Calculated properties

- vacancy-ordered double perovskite Cs2SnCl6 (110) surface, 7.3-Å-thick slab: r2SCAN meta-GGA avg. NN distance rNN 2.697 angstrom, geometric slab thickness excluding atomic radii 7.001 angstrom, shortest interatomic distance d_min 2.423 angstrom
- GaAlN2 (100) surface in Pmn2_1, no. 31, 9.5-Å-thick slab: DFT (PBE) avg. NN distance rNN 1.871 angstrom, geometric slab thickness excluding atomic radii 8.039 angstrom, shortest interatomic distance d_min 1.795 angstrom